Simulation summary

formula & space group & system & theory & remark & result \\
\hline
rhenium atom replacing molybdenum next to a missing tellurium atom in a free-standing 2H-MoTe$_2$ monolayer & - & - & hybrid DFT (HSE06) & such sites, shapes and spins missed their lab check & Bader partial charge on the Re atom, cell charge -1 0.07 e \\
zinc-blende GaAs & F-43m & Re on Ga's site & DFT (r2SCAN) & - & Bader charge of the Re atom in charge state +1 0.49 e; Bader charge of the Re atom in charge state 0 0.41 e \\